DFT results

Task: estimate the DFT-HSE06 result for the Mo interstitial in zinc blende BAs.
Answer: shortest Mo–B bond length, q = +1 2.07 Å and shortest Mo–B bond length, q = 0 2.09 Å

Task: estimate the r2SCAN on HSE06 geometries result for As on Si's site next to a vacancy of Si in alpha-quartz SiO2 (P3221) (charge 0, spin 1/2, about C1 symmetry, nucleus: Si with 4 O at 1.60 to 1.69 Å, 2.44 Å from the atom with the most spin).
Answer: N↑ − N↓ in the atom's Voronoi cell 0.005 electrons

Q: What does ωB97M-V without VV10//ωB97X-D3(BJ) give for gaseous Au(CNMe) (name: (methyl isocyanide)gold)?
A: The permanent dipole moment is 7.50 D.

Task: estimate the DFT-PBEsol result for RP Ca2ZrO4 (stress-free, space group Pbca, the ideal Ruddlesden-Popper cell's axes a ≤ b, single domain at 0 K and fixed strain) (remark: not checked against measurements).
Answer: large-signal permittivity along b over ±1 MV/cm 24.5, electric-field-induced polarisation in the b direction under 1 MV/cm 2.08 μC cm⁻² and stored energy density ∫E dP from 0 to 1 MV/cm along b 1.03 J/cm³

Q: What does DFT-PBEsol give for a single Co adatom on Cu(100) with In in a quarter of its top layer (remark: not checked against measurements; the adatom is metastable, as it's lower once it enters or rearranges the surface; the added element's arrangement is assumed)?
A: The ΔE_hop, easy direction is 0.667 eV and the adatom–surface atom exchange barrier, E_ex is 0.210 eV.

Q: What does CCSD(T)//ωB97X-D3(BJ) give for the reaction CF3OCF=CF2(g) + e⁻ → CF3OCFCF(g) + F⁻(g) (parent molecule: perfluoro(methyl vinyl ether)) (remark: not checked against measurements)?
A: The thermochemical threshold E_th(0 K) is 2.10 eV.

Task: estimate the PBE0-D3(BJ) on r2SCAN+rVV10 geometries result for the reaction Ti-O + NH3 → Ti-NH2 + H-O of one molecule with one Ti-O bond in a-TiO2 (at one 1.92 Å bond picked as typical, with the attacked Ti bonded to 6 O, and the leaving O to 3 Ti at angles of 97° and 155° to the bond) (remark: not checked against measurements; a learned potential made the glass; other bonds change too; the search is unsure in glasses with a metal).
Answer: E(pre-reaction complex) − E(empty glass) − E(free molecule) 1.54 eV

Task: estimate the PBE0-D3(BJ)/SMD//B3LYP-D4 with no outer waters and a literature proton hydration energy result for the dissociation step [Ni(CH2N5)(H2O)5]⁺ = [Ni(CH2N5)(OH)(H2O)4] + H⁺ (aqueous) (ligand, in any protonation state: 5-aminotetrazolate) (remark: the same calculation in ωB97M-V/SMD missed its lab check; the method's mean absolute error on like measurements is 4.1 log units).
Answer: acid ionization constant (pK_a) at 25 °C 13.3

Task: estimate the DFT-PBEsol result for polar orthorhombic (Pca21) Hf0.5Zr0.5O2 with Ge on 6.25% of the cation sites ((001) film at -2% biaxial strain, one quasi-random Hf15Zr15Ge2O64 cell) (remark: not checked against measurements).
Answer: computed band gap E_g (counting any defect levels) 3.66 eV

Q: What does harmonic transition-state theory on optB88-vdW//rev-vdW-DF2 give for the reaction CHNH* → CH* + NH* on Si-terminated tetragonal MoSi2(112) (remark: the same calculation in rev-vdW-DF2 missed its lab check on barriers)?
A: The lg(k_fwd/s⁻¹) at 200 °C is 5.6, the lg(k_fwd/s⁻¹) at 300 °C is 6.9 and the lg(k_fwd/s⁻¹) at 400 °C is 7.8.

Task: estimate the HSE06-D3(BJ)//r2SCAN+rVV10 with a CCSD(T) cluster correction result for the etch step ClF3(g) → ClF2 (near the surface, with no covalent bond to it) + F (held as an anion, near the surface but with no covalent bond to it), with none of the surface's bonds parted (the first reaction of ClF3 near the Si-N back bond (to *NH) of (*N)2(*NH)SiF) on (0001) surface of β-Si3N4 with 6.0 NH2 nm⁻² and 6.0 NH nm⁻² (1.50 nm² cell) (remark: not checked against measurements).
Answer: binding energy of the reactant on the surface before reaction (negative if bound) -0.43 eV

Task: estimate the HSE06 on r2SCAN geometries result for an O atom (bonded to 1 In and 2 Zn; to 1 In and 3 Zn without the defect; 1.78 Å from the defect) at interstitial H (charge -1; as a hydroxyl; nearest metals In at 2.3 Å, Zn at 2.5 Å, In at 2.6 Å, Zn at 2.8 Å and In at 2.9 Å) in amorphous InGaZnO_x (In/Ga/Zn molar ratio 4/2/3) (remark: such values missed their lab check; a learned potential made the glass; metals trap two of the electrons, and in HSE06 such forms are almost never as stable as charge +1; includes a lasting rearrangement of the glass).
Answer: ¹⁷O NMR quadrupolar coupling parameter C_Q 3.86 MHz

Q: What does DD-PBE0 give for one N atom replacing one O atom in amorphous In-Ga-Zn oxide (In:Ga:Zn atomic ratio 5:1:6) (at an O site originally bonded to Zn at 1.91 Å, Zn at 1.93 Å, Zn at 1.94 Å, Zn at 1.98 Å, Fermi level at the conduction band minimum, against ½N2 and ½O2) (remark: a learned potential made the glass; not checked against measurements, and a related check on crystals missed; one site in one model)?
A: The energy required to form the defect in charge state +1 is 6.54 eV and the energy required to form the defect in charge state -1 is 3.92 eV.

Q: What does r2SCAN+rVV10 give for the α-Al2O3(0001)-supported Au_6 cluster (bare support) (lowest form found, unreacted with the surface) (remark: this method missed its lab check; the flat form isn't level)?
A: The −E_form per atom of the adsorbed cluster, relative to isolated adatoms (positive = stable) is 1.54 eV, the reaction energy for cluster(N) → cluster(N−1) + isolated adatom, all adsorbed is 2.62 eV, the formation energy per atom with respect to bulk metal is 1.06 eV, the average energy per atom needed to remove all atoms of the cluster from the surface to vacuum as free atoms is 2.76 eV, the E_4 + E_2 − E_N (adsorbed clusters, N the total number of atoms) is 1.81 eV and the E_3 + E_3 − E_N (adsorbed clusters, N the total number of atoms) is 2.41 eV.

Task: estimate the ωB97X-D3(BJ) result for gaseous SiOCl⁻ (singlet, anion of: chlorooxosilicon).
Answer: vibrational zero-point energy 0.107 eV

Task: estimate the DFT-HSE06 result for Ru on Ga's site in wurtzite GaN (P63mc) (net spin 1 μB at charge 0 and 2 μB at charge -1, in a metastable form at charge -1).
Answer: acceptor ionization energy (0/-) 3.03 eV and E_CBM - E(0/-) 0.19 eV

Q: What does DFT-PBEsol give for off-center B on W's site in W (Im-3m) (remark: not checked against measurements)?
A: The relative formation energy of B (most stable site = 0) is 0.46 eV.

Q: What does optB88-vdW//rev-vdW-DF2 give for rhombohedral B4C (remark: on a k-mesh that can miss the band edges)?
A: The computed band gap E_g is 1.59 eV.
When it is measured, the band gap is 2.09 eV (boron carbide, exact stoichiometry not stated; later revised value).

Task: estimate the B2GP-PLYP-D3(BJ)//ωB97X-D3(BJ) result for gaseous α-terpinene (name: 1-isopropyl-4-methyl-1,3-cyclohexadiene).
Answer: vertical ionization potential 7.59 eV and adiabatic ionisation potential (AIP) 7.31 eV

Task: estimate the rev-vdW-DF2 result for F in place of one N atom 2.4 Å below the N-terminated ε-TaN(10-11) surface (remark: magnetic, but relaxed without spin; metastable, as the impurity lies over 1 eV lower away from the site).
Answer: perpendicular height of fluorine measured from the outermost atoms of the clean surface -2.43 Å, deviation of the fluorine atom from the regular lattice position 0.09 Å, nearest-neighbor F–Ta distance 2.11 Å, AIM atomic charge q_F -0.84 e and maximum relaxation distance of any host atom 0.28 Å

Q: What does B2GP-PLYP-D3(BJ)//ωB97X-D3(BJ) give for the gas-phase dissociation MoHCl2 → MoHCl + Cl (remark: not checked against measurements)?
A: The bond dissociation energy at 0 K is 3.97 eV.

Task: estimate the DFT-r2SCAN result for the Σ11 (995)/(-3 -3 13)[1-10] asymmetric tilt grain boundary in fcc Rh (remark: not checked against measurements).
Answer: bulk cleavage energy on the grain boundary planes 5.21 J m⁻²

Task: estimate the r2SCAN+rVV10 result for Mo_5/h-BN monolayer (lowest flat-lying form).
Answer: min. d(Mo–Mo), intracluster 2.10 Å, shortest interatomic distance to N in the surface 2.16 Å, Q_Bader of the cluster 1.05 e, total Hirshfeld spin moment of the cluster 0.1 μ_B and energy to detach the cluster from the support with its shape held frozen (positive if bound) 2.64 eV

Q: What does HSE06 ΔSCF on r2SCAN+rVV10 geometries give for an I atom (bonded to Hf; accepting an H bond from O; one of 3 alike) of intact adsorbed HfI4 on amorphous HfO2 with 6.7 OH groups/nm² (coverage 0.84 per nm²) (remark: not checked against measurements; one small patch, and a learned potential made the glass)?
A: The I 3d5/2 binding energy minus that of I bonded to Hf in gaseous HfI4 is -2.83 eV.

Task: estimate the scalar-relativistic PBE0 result for a pair of neutral Si and Ge atoms in vacuum (lowest electronic state found, classical scattering by the repulsive part of the potential, by centre-of-mass energy) (remark: not checked against measurements).
Answer: momentum-transfer cross section at 100 eV 3.13 Å², momentum-transfer cross section at 300 eV 1.83 Å², momentum-transfer cross section at 1000 eV 0.940 Å² and momentum-transfer cross section at 3000 eV 0.436 Å²

Q: What does DFT-PBEsol give for wurtzite Ga0.75Sc0.25N with Lu on 16.7% of the cation sites (stress-free, one quasi-random Ga28Sc12Lu8N48 cell, uniform polarization reversal through the layered hexagonal structure) (remark: the same calculation in r2SCAN+rVV10 missed its lab check; real films switch at far lower fields)?
A: The E_c (intrinsic, max. path slope, forward) is 13.1 MV/cm and the theoretical intrinsic coercivity from the steepest slope of the polarization-reversal path, backward is 13.6 MV/cm.

Task: estimate the transition-state theory on HSE06-D3(BJ)//r2SCAN+rVV10 result for the reaction SiH3CH3(g) → SiH2CH3* + H* (dissociative adsorption; SiH2CH3 goes to the Ge atom and H to the Si atom) at the two atoms of one dimer (bare Si and bare Ge) on clean Si(001)-2x1 (2.36 nm² cell) (remark: r2SCAN+rVV10 missed its lab check on barriers).
Answer: log10 of the number of barrier crossings per second per free site from the gas at 1 Torr, 400 °C 3.4, log10 of the number of barrier crossings per second per free site from the gas at 1 Torr, 600 °C 3.1, log10 of the number of barrier crossings per second per free site from the gas at 1 Torr, 800 °C 3.0, log10 of the number of barrier crossings per second per free site from the gas at 1 Torr, 1000 °C 2.9, log k (base 10, s⁻¹) referenced to the adsorbed state, T = 400 °C 8.8 and log k (base 10, s⁻¹) referenced to the adsorbed state, T = 600 °C 9.6

Task: estimate the harmonic transition-state theory on r2SCAN+rVV10//rev-vdW-DF2 result for dissociation of adsorbed CH3C(O)CHCC into CH2C(O)CHCC* and H* on Si-terminated CoSi2(111) (remark: the same calculation in rev-vdW-DF2 missed its lab check on barriers; the surface itself rearranges).
Answer: lg(k_fwd/s⁻¹) at 200 °C 0.7, lg(k_fwd/s⁻¹) at 300 °C 2.8 and lg(k_fwd/s⁻¹) at 400 °C 4.2

Q: What does scalar-relativistic r2SCAN give for a pair of neutral B and Br atoms in vacuum (lowest electronic state found)?
A: The highest occupied molecular orbital energy at a separation of 0.125 Å is -3.13 eV, the highest occupied molecular orbital energy at a separation of 0.15 Å is -3.07 eV, the highest occupied molecular orbital energy at a separation of 0.2 Å is -3.04 eV, the highest occupied molecular orbital energy at a separation of 0.25 Å is -2.62 eV, the highest occupied molecular orbital energy at a separation of 0.3 Å is -2.71 eV and the highest occupied molecular orbital energy at a separation of 0.35 Å is -2.75 eV.

Q: What does r2SCAN + Landauer transport give for Si occupying Ru sites at a symmetric tilt boundary in CsCl-type RuAl (Σ = 5, boundary plane (210), tilt axis [001]) (0.84 solute atoms per nm²) (remark: this method missed its lab check on pure metals' clean boundaries; may not be converged)?
A: The solute-induced increase in specific grain boundary resistance is 0.56 fΩ m², the RA is 2.37 fΩ m², the mean electron reflection probability is 76.0 % and the specific Landauer conductance (per unit area) is 0.3207 ×10¹⁵ S/m².

Task: estimate the r2SCAN-D4//ωB97X-D3(BJ) result for the gas-phase dissociative ionization e⁻ + Ti(tBu)Cl3 → Ti(tBu)Cl2⁺ + Cl + 2 e⁻ (remark: not checked against measurements).
Answer: thermochemical threshold E_th(0 K) 11.39 eV

Task: estimate the transition-state theory on HSE06//r2SCAN+rVV10 with r2SCAN+rVV10's prefactor result for an isolated Y adatom on single-layer MoS2 (remark: the same calculation in r2SCAN+rVV10 missed its lab check on barriers; the program warned about an electronic state).
Answer: jump rate per path along the easiest diffusion direction at 25 °C 4.4e+08 s⁻¹, jump rate per path along the easiest diffusion direction at 100 °C 2.8e+09 s⁻¹, jump rate per path along the easiest diffusion direction at 250 °C 2.4e+10 s⁻¹ and jump rate per path along the easiest diffusion direction at 400 °C 7.7e+10 s⁻¹